Relaxed structures from a DFT study of Mn on Al's site at the As core of the 30° Shockley partial in AlAs (F-43m)

They can include metastable forms and reference structures, such as a clean host or a free molecule. Learned potentials proposed many of the starting structures, and made any amorphous part.

The defect in the dipole's cell (Al287As288Mn, net moment 6 μB), relaxed in r2SCAN:
576
Lattice="21.4726 -19.6914 0.9582 20.3661 19.6914 -0.876 0 0 16.0645" pbc="T T T"
As 12.512 9.416 -0.374
Al 14.848 10.225 -0.254
Al 28.767 10.241 -0.315
As 17.217 6.143 -0.204
As 24.185 6.133 -0.173
Al 19.539 6.952 -0.172
Al 26.493 6.952 -0.23
As 19.512 9.408 -0.187
As 26.464 9.404 -0.235
Al 21.832 10.222 -0.182
As 14.877 12.691 -0.233
Al 17.211 13.506 -0.157
Al 24.145 13.495 -0.179
As 21.944 2.856 -0.089
Al 17.282 3.688 -0.136
Al 24.25 3.679 -0.116
As 21.831 12.677 -0.149
As 24.163 15.943 -0.105
As 17.276 15.968 -0.071
Al 15.247 0.419 0.027
Al 22.067 0.401 0.033
Al 19.614 16.804 -0.045
As 13.014 -0.458 0.098
Al 26.909 -2.867 0.229
Al 13.007 -2.919 0.266
As 29.34 -6.953 0.386
As 10.78 -3.911 0.447
As 31.687 -3.599 0.375
Al 10.744 -6.313 0.45
Al 31.668 -6.093 0.477
As 8.4 -7.014 0.592
Al 6.095 -2.906 0.685
Al 34.046 -2.855 0.812
As 6.158 -0.48 0.82
Al 3.95 0.415 0.947
As 41.278 -0.424 1.063
Al 38.988 0.414 1.12
As 34.257 -0.396 1.194
As 4.26 2.868 1.218
Al 6.632 3.665 1.333
As 6.657 6.141 1.381
Al 34.579 3.77 1.466
As 34.592 6.211 1.506
Al 9 6.931 1.562
Al 11.346 10.26 1.611
As 9.605 -0.609 1.672
As 11.436 2.814 1.68
As 32.259 3.044 1.663
As 13.708 6.14 1.712
Al 29.95 7.016 1.655
As 29.939 9.456 1.674
Al 13.75 3.676 1.786
Al 27.707 3.696 1.829
As 20.706 6.135 1.845
As 27.66 6.15 1.773
Al 16.036 6.953 1.791
Al 23.021 6.952 1.834
As 16.023 9.415 1.766
As 22.993 9.407 1.822
Al 18.35 10.228 1.819
Al 25.307 10.226 1.782
As 25.303 12.678 1.812
As 18.456 2.863 1.894
As 25.414 2.86 1.899
Al 20.771 3.679 1.906
As 18.366 12.689 1.853
Al 20.69 13.51 1.87
Al 23.068 16.808 1.934
As 23.257 -0.421 2.044
As 30.122 -0.422 2.002
Al 11.776 0.38 2.019
Al 25.558 0.406 2.013
As 20.743 15.97 1.955
As 16.304 -0.412 2.098
Al 18.605 0.41 2.055
Al 32.267 0.675 2.113
As 18.768 -16.815 2.201
Al 21.09 -15.988 2.17
As 21.15 -13.526 2.247
As 21.08 -3.691 2.181
Al 16.432 -2.868 2.205
Al 23.396 -2.876 2.187
Al 16.539 -12.681 2.303
Al 23.478 -12.712 2.261
As 16.535 -10.229 2.328
As 23.495 -10.247 2.285
Al 18.85 -9.418 2.284
Al 25.823 -9.432 2.331
As 18.824 -6.961 2.265
As 25.814 -6.968 2.301
Al 14.177 -6.158 2.343
Al 21.141 -6.148 2.251
As 14.134 -3.701 2.298
As 28.104 -3.685 2.279
Al 30.434 -2.857 2.329
Al 28.143 -6.151 2.371
Al 9.565 -2.98 2.355
As 30.496 -10.277 2.472
Al 11.895 -9.444 2.459
As 11.879 -7.001 2.488
As 32.839 -6.948 2.515
Al 7.242 -6.178 2.61
Al 35.185 -6.17 2.724
As 7.251 -3.734 2.664
As 35.241 -3.703 2.806
Mn 7.519 0.426 2.752
Al 37.599 -2.894 2.902
As 2.853 -0.422 2.975
Al 0.567 0.415 3.028
As 37.821 -0.435 3.106
Al 35.547 0.404 3.18
As 7.842 2.872 3.337
As 35.684 2.871 3.435
Al 33.438 7.005 3.535
Al 10.171 3.62 3.613
As 10.2 6.103 3.598
As 12.52 9.429 3.643
Al 31.107 3.846 3.677
As 31.104 6.267 3.661
Al 12.518 6.953 3.697
Al 28.778 10.254 3.696
As 14.94 2.859 3.834
As 28.865 2.877 3.836
As 17.211 6.134 3.814
As 24.189 6.138 3.841
Al 19.535 6.949 3.846
Al 26.496 6.967 3.785
As 19.515 9.408 3.829
As 26.471 9.419 3.78
Al 14.851 10.238 3.763
Al 21.836 10.228 3.834
As 14.872 12.705 3.788
Al 24.165 13.514 3.836
As 21.945 2.859 3.924
Al 17.269 3.675 3.884
Al 24.248 3.683 3.899
As 21.847 12.687 3.867
Al 17.207 13.511 3.863
As 24.217 15.971 3.913
Al 22.091 0.404 4.04
Al 28.958 0.414 4
As 17.261 15.972 3.955
Al 19.596 16.804 3.974
As 19.795 -0.419 4.055
As 26.68 -0.425 4.058
Al 15.07 0.41 4.071
As 22.231 -16.813 4.172
Al 17.627 -15.984 4.225
Al 24.572 -15.997 4.186
As 17.606 -3.694 4.208
As 24.575 -3.697 4.218
Al 19.911 -2.874 4.18
As 12.737 -0.424 4.175
As 17.676 -13.523 4.297
As 24.634 -13.53 4.27
Al 19.995 -12.703 4.262
Al 26.969 -12.713 4.338
As 20.005 -10.242 4.29
Al 15.378 -9.423 4.347
Al 22.328 -9.428 4.289
As 15.354 -6.971 4.334
As 22.308 -6.967 4.268
Al 24.632 -6.156 4.295
Al 17.662 -6.15 4.275
Al 12.946 -2.876 4.291
Al 26.896 -2.876 4.255
As 13.071 -10.249 4.435
As 26.995 -10.243 4.352
As 29.341 -6.951 4.404
As 31.7 -3.609 4.397
Al 29.33 -9.431 4.456
Al 10.684 -6.133 4.476
Al 31.673 -6.102 4.495
As 10.633 -3.647 4.475
As 8.393 -6.99 4.601
Al 6.168 -2.862 4.731
Al 34.071 -2.877 4.811
As 6.39 -0.422 4.862
Al 4.096 0.404 4.971
As 41.212 -0.422 5.089
Al 32.231 0.675 5.077
As 34.373 -0.434 5.18
Al 38.924 0.417 5.156
As 4.277 2.873 5.226
Al 6.631 3.704 5.286
As 6.659 6.167 5.403
Al 34.586 3.765 5.465
As 34.594 6.206 5.524
As 32.274 3.023 5.642
Al 9.006 6.939 5.568
Al 11.348 10.264 5.629
As 11.394 2.799 5.707
As 13.696 6.123 5.732
Al 29.944 7.025 5.689
As 29.937 9.463 5.692
Al 13.732 3.654 5.813
Al 27.694 3.703 5.834
As 27.654 6.156 5.788
Al 16.028 6.944 5.808
As 16.019 9.409 5.78
As 22.992 9.404 5.839
Al 18.348 10.224 5.834
Al 25.305 10.219 5.8
As 25.295 12.67 5.833
As 18.461 2.862 5.907
As 25.403 2.861 5.914
Al 20.775 3.677 5.922
As 20.708 6.133 5.86
Al 23.023 6.949 5.85
As 18.367 12.686 5.866
Al 20.692 13.51 5.882
Al 23.066 16.813 5.933
As 16.322 -0.42 6.047
As 30.23 -0.385 5.988
Al 18.618 0.408 6.037
Al 25.52 0.406 6.049
As 20.744 15.969 5.962
As 23.229 -0.425 6.072
As 18.751 -16.814 6.222
Al 21.077 -15.986 6.186
As 21.076 -3.694 6.203
Al 16.434 -2.875 6.203
Al 23.39 -2.879 6.207
As 21.144 -13.524 6.263
Al 16.54 -12.683 6.319
Al 23.472 -12.705 6.275
As 16.534 -10.23 6.348
As 23.494 -10.242 6.301
Al 18.85 -9.42 6.303
Al 25.823 -9.427 6.35
As 18.822 -6.963 6.286
As 25.818 -6.962 6.318
Al 14.183 -6.167 6.342
Al 21.138 -6.151 6.27
As 14.138 -3.712 6.273
As 28.117 -3.673 6.295
Al 30.448 -2.831 6.339
Al 11.639 0.395 6.256
Al 11.894 -9.447 6.441
As 11.881 -7.004 6.429
Al 28.148 -6.142 6.389
As 30.498 -10.271 6.489
As 32.838 -6.946 6.537
Al 7.238 -6.214 6.636
Al 9.531 -3.002 6.615
Al 35.179 -6.155 6.748
As 7.23 -3.774 6.717
As 35.222 -3.685 6.846
Al 37.579 -2.879 6.927
As 2.843 -0.413 6.934
Al 0.559 0.422 7.008
Al 7.324 0.427 6.965
As 37.735 -0.415 7.147
As 9.52 -0.597 7.248
Al 35.439 0.45 7.275
As 7.772 2.852 7.323
As 35.659 2.9 7.465
Al 10.155 3.601 7.64
As 10.171 6.086 7.615
Al 33.429 7.009 7.551
Al 31.104 3.767 7.682
As 31.113 6.212 7.664
Al 12.504 6.939 7.713
As 12.512 9.417 7.66
Al 28.77 10.237 7.717
As 14.966 2.86 7.846
As 28.843 2.889 7.839
As 17.217 6.142 7.829
Al 26.493 6.953 7.808
As 19.514 9.41 7.846
As 26.465 9.405 7.799
Al 14.847 10.23 7.777
As 14.874 12.697 7.799
As 21.943 2.855 7.944
Al 17.283 3.686 7.897
Al 24.249 3.678 7.923
As 24.184 6.133 7.861
Al 19.54 6.952 7.862
Al 21.835 10.226 7.851
As 21.836 12.683 7.885
Al 17.209 13.51 7.874
Al 24.151 13.502 7.853
As 24.171 15.959 7.929
As 26.717 -0.416 8.046
Al 29.004 0.445 7.959
As 17.27 15.972 7.96
Al 19.607 16.807 7.985
As 12.986 -0.459 8.14
As 19.759 -0.417 8.078
Al 15.231 0.415 8.064
Al 22.065 0.4 8.066
As 22.229 -16.809 8.181
Al 17.613 -15.983 8.247
Al 24.569 -15.987 8.185
As 17.59 -3.69 8.225
As 24.581 -3.693 8.232
Al 19.899 -2.872 8.196
As 17.673 -13.523 8.315
As 24.631 -13.524 8.282
Al 19.992 -12.704 8.28
As 20.007 -10.243 8.306
Al 22.328 -9.429 8.307
As 22.311 -6.968 8.284
Al 24.634 -6.153 8.311
Al 17.652 -6.148 8.292
Al 13.012 -2.921 8.3
Al 26.901 -2.867 8.268
Al 26.965 -12.708 8.357
As 13.051 -10.231 8.448
As 26.993 -10.241 8.373
Al 15.367 -9.421 8.363
As 15.339 -6.967 8.352
As 29.339 -6.953 8.423
As 31.69 -3.604 8.415
Al 29.329 -9.432 8.474
Al 10.744 -6.304 8.485
Al 31.667 -6.093 8.513
As 10.776 -3.894 8.483
As 8.403 -7.017 8.62
Al 6.106 -2.899 8.738
Al 34.045 -2.821 8.853
As 6.143 -0.431 8.91
Al 3.905 0.439 8.997
As 41.25 -0.42 9.093
Al 38.955 0.414 9.149
As 34.197 -0.372 9.233
As 4.236 2.884 9.247
Al 6.6 3.681 9.32
As 6.652 6.146 9.419
Al 34.544 3.758 9.505
As 34.588 6.203 9.539
Al 8.999 6.929 9.592
Al 11.344 10.26 9.645
As 11.438 2.817 9.701
As 32.237 3.022 9.668
As 13.705 6.138 9.744
Al 29.954 7.007 9.691
As 29.942 9.448 9.704
As 9.591 -0.615 9.781
Al 13.759 3.676 9.819
As 27.663 6.144 9.806
Al 16.035 6.953 9.823
As 16.02 9.416 9.797
Al 25.307 10.221 9.816
As 25.3 12.674 9.845
As 18.459 2.861 9.927
As 25.418 2.858 9.934
Al 20.774 3.677 9.941
Al 27.716 3.688 9.875
As 20.707 6.133 9.878
Al 23.023 6.95 9.869
As 22.993 9.405 9.856
Al 18.349 10.229 9.851
As 18.364 12.691 9.884
Al 20.688 13.511 9.902
As 30.079 -0.432 9.973
As 20.738 15.971 9.985
Al 23.061 16.805 9.965
As 16.308 -0.415 10.125
As 23.255 -0.423 10.077
Al 11.782 0.4 10.073
Al 18.609 0.409 10.086
Al 25.556 0.403 10.052
As 18.754 -16.816 10.234
Al 21.077 -15.987 10.201
As 21.079 -3.693 10.213
Al 16.438 -2.872 10.236
Al 23.394 -2.877 10.22
As 21.143 -13.526 10.281
Al 16.532 -12.686 10.336
Al 23.47 -12.711 10.294
As 23.491 -10.248 10.32
Al 18.848 -9.42 10.316
As 18.823 -6.964 10.297
As 25.809 -6.969 10.336
Al 21.139 -6.15 10.283
As 14.142 -3.708 10.326
As 28.094 -3.692 10.313
Al 30.415 -2.839 10.35
Al 32.21 0.671 10.331
As 16.533 -10.233 10.359
Al 25.817 -9.431 10.369
Al 14.183 -6.165 10.373
Al 28.136 -6.153 10.406
Al 9.564 -3.017 10.413
As 30.494 -10.28 10.506
Al 11.897 -9.451 10.488
As 11.884 -7.007 10.513
As 32.838 -6.949 10.55
Al 7.244 -6.208 10.641
As 7.255 -3.761 10.695
Al 35.181 -6.162 10.756
As 35.237 -3.698 10.839
Al 7.497 0.41 10.781
Al 37.592 -2.886 10.935
As 2.829 -0.423 11.012
As 37.805 -0.43 11.137
Al 0.541 0.419 11.061
Al 35.512 0.38 11.226
As 7.819 2.822 11.317
As 35.665 2.86 11.468
Al 10.189 3.585 11.648
As 10.181 6.073 11.629
Al 33.435 7.001 11.567
Al 31.141 3.827 11.713
As 31.106 6.256 11.696
Al 12.508 6.935 11.73
As 12.511 9.415 11.676
Al 28.783 10.239 11.728
As 17.211 6.134 11.845
Al 26.502 6.96 11.819
As 26.473 9.413 11.813
Al 14.845 10.23 11.794
As 14.867 12.698 11.817
As 14.944 2.856 11.866
As 28.889 2.86 11.867
Al 17.273 3.675 11.916
Al 24.255 3.679 11.935
As 24.193 6.135 11.875
Al 19.535 6.95 11.878
As 19.514 9.409 11.861
Al 21.836 10.229 11.867
As 21.846 12.689 11.898
Al 17.202 13.509 11.894
Al 24.166 13.512 11.87
As 24.218 15.973 11.943
Al 28.99 0.385 12.02
As 21.95 2.858 11.958
As 17.256 15.97 11.984
Al 19.589 16.803 12.006
As 19.803 -0.419 12.087
As 26.691 -0.423 12.092
Al 15.087 0.407 12.1
Al 22.1 0.404 12.077
As 22.221 -16.812 12.204
Al 24.559 -15.99 12.222
As 17.609 -3.696 12.241
Al 19.914 -2.874 12.212
As 12.757 -0.433 12.202
Al 17.604 -15.989 12.258
As 17.67 -13.526 12.329
As 24.628 -13.527 12.305
Al 19.988 -12.704 12.296
As 20.002 -10.243 12.323
Al 22.324 -9.429 12.324
As 22.306 -6.968 12.302
Al 17.664 -6.151 12.307
Al 24.629 -6.154 12.329
As 24.573 -3.696 12.251
Al 12.959 -2.887 12.32
Al 26.893 -2.872 12.287
Al 26.964 -12.717 12.377
As 26.995 -10.247 12.387
Al 15.378 -9.425 12.379
As 15.356 -6.974 12.367
As 29.343 -6.951 12.436
As 31.703 -3.592 12.42
As 13.073 -10.253 12.465
Al 29.33 -9.432 12.491
Al 10.694 -6.156 12.506
Al 31.671 -6.086 12.524
As 10.651 -3.673 12.509
As 8.4 -7.005 12.632
Al 6.179 -2.9 12.75
As 6.434 -0.438 12.847
Al 34.082 -2.857 12.852
Al 32.282 0.669 12.929
Al 4.095 0.402 12.983
As 41.203 -0.424 13.121
Al 38.917 0.416 13.183
As 34.419 -0.444 13.271
As 4.271 2.863 13.255
Al 6.625 3.66 13.336
As 6.664 6.131 13.424
Al 34.573 3.765 13.499
As 34.597 6.209 13.557
Al 9.005 6.925 13.606
As 11.399 2.787 13.743
As 32.287 2.999 13.692
Al 29.951 7.015 13.722
As 29.939 9.455 13.73
Al 11.344 10.261 13.66
Al 13.737 3.651 13.845
As 13.694 6.119 13.764
As 27.661 6.147 13.821
Al 16.027 6.943 13.839
As 16.017 9.407 13.811
Al 25.305 10.216 13.83
As 18.463 2.862 13.94
As 25.417 2.859 13.95
Al 27.714 3.69 13.857
As 20.708 6.134 13.891
Al 23.024 6.948 13.881
As 22.991 9.402 13.87
Al 18.346 10.223 13.866
As 18.365 12.684 13.896
As 25.294 12.666 13.865
Al 20.69 13.508 13.914
As 30.286 -0.363 14.019
Al 20.777 3.678 13.954
As 20.743 15.968 13.99
Al 23.066 16.809 13.968
As 16.336 -0.421 14.076
As 23.245 -0.422 14.111
Al 18.627 0.409 14.067
Al 25.544 0.404 14.086
Al 21.072 -15.985 14.222
As 21.078 -3.691 14.237
Al 16.438 -2.876 14.236
Al 23.392 -2.876 14.241
As 18.747 -16.814 14.251
As 21.142 -13.524 14.296
Al 23.469 -12.705 14.313
As 23.494 -10.242 14.335
Al 18.849 -9.417 14.337
As 18.822 -6.961 14.321
As 25.819 -6.961 14.349
Al 21.139 -6.149 14.304
As 14.143 -3.715 14.307
As 28.122 -3.67 14.322
Al 11.663 0.379 14.279
Al 16.539 -12.681 14.352
As 16.535 -10.228 14.382
Al 25.822 -9.427 14.383
Al 14.185 -6.169 14.374
Al 28.149 -6.138 14.418
Al 30.446 -2.8 14.354
As 30.496 -10.283 14.52
Al 11.897 -9.456 14.472
As 11.886 -7.016 14.462
As 32.835 -6.947 14.565
Al 9.544 -3.025 14.638
Al 7.24 -6.225 14.664
As 7.239 -3.791 14.74
Al 35.179 -6.166 14.782
As 35.23 -3.7 14.876
Al 37.583 -2.882 14.962
As 2.852 -0.417 14.951
Al 0.567 0.42 15.028
Al 7.368 0.406 15.001
As 9.563 -0.625 15.229
As 37.774 -0.421 15.197
Al 35.491 0.45 15.29
As 7.782 2.835 15.366
As 35.672 2.901 15.493
As 10.173 6.078 15.65
Al 33.432 7.013 15.58
Al 10.163 3.591 15.684
Al 31.123 3.762 15.698
As 31.12 6.208 15.707
Al 12.502 6.936 15.747
As 14.966 2.862 15.88
As 28.861 2.889 15.879
Al 29.054 0.446 15.978
As 19.761 -0.415 16.113
As 26.756 -0.412 16.092
As 22.236 -16.812 16.211
Al 24.58 -15.998 16.235
Al 19.899 -2.87 16.23
Al 17.622 -15.98 16.28
As 17.677 -13.52 16.347
As 24.635 -13.532 16.312
Al 19.995 -12.701 16.314
As 20.009 -10.241 16.339
Al 22.33 -9.426 16.34
As 22.314 -6.965 16.317
Al 24.637 -6.15 16.342
Al 17.651 -6.145 16.325
As 17.589 -3.687 16.261
As 24.587 -3.689 16.265
Al 26.972 -12.724 16.386
As 26.997 -10.252 16.398
Al 15.367 -9.418 16.397
As 15.338 -6.963 16.388
As 13.051 -10.228 16.485
Al 29.33 -9.434 16.504
